Computed values

WC predicts that Li₉BiSb₂ [Immm] (remark: doubtful: it includes the strain energy of another functional's geometry) has an energy relative to the composition-weighted average of Li₃Sb and Li₃Bi in their Fm3̄m forms of 1.282 meV atom⁻¹.